CdBiS2Cl (C2/m) by PET-OMAD-S (machine-learned potential) -> min. optical phonon freq. at Γ (imag. as negative) 36.42 1/cm